DFT results

1. TaMg2FeO6 in No. 225: DFT (PBEsol) density of states within about 0.2 eV of the Fermi level 0.331 states/eV per atom, spin polarisation near the Fermi level -97.11 %, largest spin moment on one atom 0.907 μB